CoBrI [R3m, no. 160] | rev-vdW-DF2 | magnetic moment per atom: 0.00 μB per atom